Simulation summary

| Formula | Case | Functional | Remark | Result |
|---|---|---|---|---|
| wurtzite ZnO with 4.17% of the anions replaced by Se | fully relaxed Zn$_{48}$O$_{46}$Se$_{2}$ supercell | r²SCAN | the same calculation in HSE06 missed its lab check | calculated VBM–CBM gap (counting any defect levels) 1.2 eV |
| tetragonal (P42/nmc) HfO$_{2}$:B with B at a cation-site fraction of 12.5% and compensating V_O at an O-site fraction of 3.12% | no applied stress, one SQS realization with cell contents Hf$_{28}$B$_{4}$O$_{62}$ | r2SCAN+rVV10 | not checked against measurements; the tetragonal cell is distorted, and is tetragonal only on average | calculated VBM–CBM gap (counting any defect levels) 3.9 eV |
| wurtzite AlN with Zn on 37.5% of the cation sites and Mo on 12.5% of the cation sites | stress-free, one quasi-random Al24Zn18Mo6N48 cell | HSE | this method missed its lab check; only r2SCAN+rVV10 found the lowest electronic state; an electronic state is unsure | calculated VBM–CBM gap (counting any defect levels) 0.6 eV |
| barium-doped o-HfO$_{2}$ (Pbcn), dopant content 3.12% of cation sites, compensating oxygen-vacancy content 1.56% of oxygen sites | polar-phase (001) in-plane lattice, ε$_{∥}$ = +1%, this phase in its lowest-energy epitaxial orientation, single quasirandom Hf$_{31}$BaO$_{63}$ supercell | HSE06 on r2SCAN+rVV10 geometries | not checked against measurements | calculated VBM–CBM gap (counting any defect levels) 5.5 eV |
| Te-doped anatase TiO$_{2}$ (3 Te replacing Ti per 8 f.u.) | one SQS supercell relaxed to zero stress, P1 symmetry | HSE06 on r2SCAN+rVV10 geometries | not checked against measurements; the anatase cell is partly reconstructed | calculated VBM–CBM gap 3.9 eV |
| lanthanum-doped Al$_{0.67}$Sc$_{0.33}$N, rocksalt phase, doping level 16.7% of cation sites | no applied stress, one SQS realization with cell contents Al$_{24}$Sc$_{16}$La$_{8}$N$_{48}$ | r2SCAN+rVV10 | the same calculation in HSE06 missed its lab check | calculated VBM–CBM gap (counting any defect levels) 1.6 eV |
| Ce-alloyed polar Pca2₁ HfO$_{2}$ with Ce on 6.25% of cation sites | polar-phase (111) in-plane lattice, ε$_{∥}$ = 0%, this phase in its lowest-energy epitaxial orientation, single quasirandom Hf$_{30}$Ce$_{2}$O$_{64}$ supercell | HSE06 on r2SCAN+rVV10 geometries | not checked against measurements | calculated VBM–CBM gap (counting any defect levels) 4.0 eV |
| rutile TiO2 | (111) film at -1% biaxial strain, space group C2/m | DD-PBE0 on r2SCAN+rVV10 geometries | not checked against measurements | calculated VBM–CBM gap 3.0 eV |
| single GeSe sheet adopting the SnS crystal structure | initialized with a polar distortion and relaxed | HSE06 on r2SCAN+rVV10 geometries | not checked against measurements | calculated VBM–CBM gap 1.9 eV |
| Pca2₁ Hf$_{0.5}$Zr$_{0.5}$O$_{2}$ with 6.25% Mn on cation sites, compensated by vacancies on 3.12% of O sites | fully relaxed, one Hf$_{15}$Zr$_{15}$Mn$_{2}$O$_{62}$ SQS, uniform shift-across (SA) switching path through Pbcm, O passing through the cation planes | HSE06 on r2SCAN+rVV10 geometries | - | calculated VBM–CBM gap (at the transition state) 3.8 eV |
| BaTiO$_{3}$ perovskite | (001) epilayer, biaxial strain -1%, SG Cm | DD-PBE0 on r2SCAN+rVV10 geometries | not checked against measurements; functionals give different space groups | calculated VBM–CBM gap 3.6 eV |
| antipolar orthorhombic (Pbca) Hf0.25Zr0.75O2 with Ce on 6.25% of the cation sites | stress-free, one quasi-random Zr23Hf7Ce2O64 cell | r2SCAN+rVV10 | not checked against measurements | calculated VBM–CBM gap (counting any defect levels) 2.5 eV |
| Pca2₁ HfO$_{2}$ with 3.12% Ca on cation sites, compensated by vacancies on 1.56% of O sites | (001) epitaxial film, biaxial strain of 0%, alloy modelled by one Hf$_{31}$CaO$_{63}$ SQS, spatially uniform switching via a tetragonal structure | HSE06 on r2SCAN+rVV10 geometries | - | calculated VBM–CBM gap (at the transition state) 5.8 eV |
| tetragonal (P42/nmc) ZrO$_{2}$:Ba with Ba at a cation-site fraction of 3.12% and compensating V_O at an O-site fraction of 1.56% | polar-phase (001) in-plane lattice, ε$_{∥}$ = -2%, this phase in its lowest-energy epitaxial orientation, single quasirandom Zr$_{31}$BaO$_{63}$ supercell | r²SCAN | not checked against measurements | calculated VBM–CBM gap (counting any defect levels) 4.4 eV |
| Gd–Ge co-doped polar o-phase HfO$_{2}$ (Pca2_1) with Gd on 12.5% and Ge on 6.25% of cation sites, compensated by vacancies on 3.12% of O sites | no applied stress, one SQS realization with cell contents Hf$_{26}$Gd$_{4}$Ge$_{2}$O$_{62}$ | HSE | not checked against measurements; 4f levels left out | calculated VBM–CBM gap (counting any defect levels) 5.4 eV |
| aluminum-doped Ga$_{0.75}$Sc$_{0.25}$N, rocksalt phase, doping level 33.3% of cation sites | no applied stress, one SQS realization with cell contents Ga$_{20}$Al$_{16}$Sc$_{12}$N$_{48}$ | HSE06 on r2SCAN+rVV10 geometries | this method missed its lab check | calculated VBM–CBM gap (counting any defect levels) 3.3 eV |
| rutile TiO2 with 1 Mg for Ti and 2 interstitial H in 8 formula units | lowest arrangement found, stress-free, space group Cm | HSE06 on r2SCAN+rVV10 geometries | not checked against measurements | calculated VBM–CBM gap 4.0 eV |
| Zn-Si co-doped wurtzite Al$_{0.75}$Sc$_{0.25}$N with 2.08% Zn and 2.08% Si on the cation sites | unstressed, one Al$_{34}$Sc$_{12}$SiZnN$_{48}$ SQS, uniform polarity inversion across the flat-layer hexagonal state | HSE06 on r2SCAN+rVV10 geometries | - | calculated VBM–CBM gap (at the transition state) 3.2 eV |
| monoclinic P21/c ZrO$_{2}$ with 6.25% cation-site Ba doping and 3.12% of O sites vacant for charge compensation | no applied stress, one SQS realization with cell contents Zr$_{30}$Ba$_{2}$O$_{62}$ | HSE06 on r2SCAN+rVV10 geometries | not checked against measurements | calculated VBM–CBM gap (counting any defect levels) 5.3 eV |
| bulk Hf$_{0.5}$Zr$_{0.5}$O$_{2}$ crystal with the polar Pca2_1 structure | ordered alloy, at +1% biaxial strain in its (001) plane | HSE06 on r2SCAN+rVV10 geometries | not checked against measurements | calculated VBM–CBM gap 5.7 eV |
| Pca2₁ HfO$_{2}$ with 3.12% Sr on cation sites, compensated by vacancies on 1.56% of O sites | (001) film, biaxial strain ε = +2%, one quasi-random cation arrangement in a Hf$_{31}$SrO$_{63}$ cell | GGA-PBEsol | not checked against measurements | calculated VBM–CBM gap (counting any defect levels) 3.6 eV |
| Ca$_{3}$Hf$_{2}$O$_{7}$ (Ruddlesden-Popper) | (001) film at 0% biaxial strain, space group Cmc21 | HSE06 on r2SCAN+rVV10 geometries | not checked against measurements | calculated VBM–CBM gap 6.2 eV |
| La–Ga co-doped polar o-phase ZrO$_{2}$ (Pca2_1) with La on 3.12% and Ga on 3.12% of cation sites, compensated by vacancies on 1.56% of O sites | no applied stress, one SQS realization with cell contents Zr$_{30}$LaGaO$_{63}$ | HSE06 on r2SCAN+rVV10 geometries | not checked against measurements | calculated VBM–CBM gap (counting any defect levels) 5.0 eV |
| polar orthorhombic Hf$_{0.5}$Zr$_{0.5}$O$_{2}$ (space group Pca2_1) with 6.25% of the cations replaced by Ga and 3.12% of the anions replaced by F | fully relaxed, one Hf$_{15}$Zr$_{15}$Ga$_{2}$O$_{62}$F$_{2}$ SQS, uniform shift-across (SA) switching path through Pbcm, O passing through the cation planes | HSE06 on r2SCAN+rVV10 geometries | - | calculated VBM–CBM gap (at the transition state) 5.7 eV |
| Mg-Hf co-doped wurtzite AlN with 8.33% Mg and 8.33% Hf on the cation sites | fully relaxed, one Al$_{40}$Mg$_{4}$Hf$_{4}$N$_{48}$ SQS, lowest unconstrained polarization switching pathway found for 48 f.u. | HSE06 on r2SCAN+rVV10 geometries | - | calculated VBM–CBM gap (at the transition state) 3.6 eV |
| tetragonal (P42/nmc) Hf$_{0.5}$Zr$_{0.5}$O$_{2}$:Be with Be at a cation-site fraction of 3.12% and compensating V_O at an O-site fraction of 1.56% | polar-phase (111) in-plane lattice, ε$_{∥}$ = -2%, this phase in its lowest-energy epitaxial orientation, single quasirandom Zr$_{16}$Hf$_{15}$BeO$_{63}$ supercell | HSE06 on r2SCAN+rVV10 geometries | not checked against measurements; the tetragonal cell is distorted, and is tetragonal only on average | calculated VBM–CBM gap (counting any defect levels) 5.7 eV |
| Ce-doped Pbcn HfO$_{2}$ (6.25 cat.% Ce) | no applied stress, one SQS realization with cell contents Hf$_{30}$Ce$_{2}$O$_{64}$ | HSE06 on r2SCAN+rVV10 geometries | not checked against measurements | calculated VBM–CBM gap (counting any defect levels) 4.2 eV |
| polar orthorhombic (Pca21) ZrO2 with Al on 6.25% of the cation sites, compensating vacancies on 1.56% of the O sites and uncompensated vacancies on 3.12% of the O sites | stress-free, one quasi-random Zr30Al2O61 cell, uniform polarization reversal with oxygen crossing the cation planes, through Pbcm | HSE06 on r2SCAN+rVV10 geometries | - | calculated VBM–CBM gap (at the transition state) 1.9 eV |
| antipolar orthorhombic Pbca HfO$_{2}$ | +2% biaxial strain relative to the polar phase's (101) plane, lowest-energy orientation for this phase | HSE06 on r2SCAN+rVV10 geometries | not checked against measurements | calculated VBM–CBM gap 5.9 eV |
| Pca2₁ HfO$_{2}$ with 6.25% Mg on cation sites, compensated by vacancies on 3.12% of O sites | (001) film, biaxial strain ε = +2%, one quasi-random cation arrangement in a Hf$_{30}$Mg$_{2}$O$_{62}$ cell | GGA-PBEsol | not checked against measurements | calculated VBM–CBM gap (counting any defect levels) 3.8 eV |
| wurtzite Al$_{0.67}$Sc$_{0.33}$N alloyed with Ga at 16.7% of the cation sites | (0001) film, biaxial strain ε = -1%, one quasi-random cation arrangement in an Al$_{24}$Sc$_{16}$Ga$_{8}$N$_{48}$ cell | GGA-PBEsol | the same calculation in HSE06 missed its lab check | calculated VBM–CBM gap (counting any defect levels) 3.4 eV |
| O-deficient orthorhombic Pca2_1 ZrO$_{2}$ with uncompensated vacancies on 3.12% of the O sites | Zr$_{32}$O$_{62}$ cell, film with (001) orientation at 0% equibiaxial strain | r2SCAN+rVV10 | not checked against measurements | calculated VBM–CBM gap (counting any defect levels) 1.6 eV |